Q: What does r2SCAN+U+rVV10 give for Mg2Mn2AsBr5 (Cmmm)?
A: The volume is 24.3 Å³/atom.

Task: estimate the DFT (r2SCAN) result for C14 WBe2 (P63/mmc).
Answer: density 10.75 g/cm³, energy above competing phases -97 meV/atom, cohesive energy 5.51 eV/atom and states at Fermi level 0.31 per eV per atom
Experiment gives it a density of 10.744 g/cm³ (X-ray density).

Q: What does r2SCAN+rVV10 give for MoIBr3 (P-1)?
A: The volume is 32.1 Å³/atom.

Q: What does hybrid DFT (HSE06) give for α-lithium boronitride?
A: The calculated least direct gap is 5.24 eV.